DFT results

4H-silicon carbide, defect pair of magnesium substituting for silicon and chlorine substituting for carbon (MgSi–ClC), 4H polytype, charge -1, C1 symmetry | r2SCAN meta-GGA | mean separation of the defect's magnesium atom from 3 neighbouring carbon atoms 2.020 Å | net spin magnetic moment 0 μB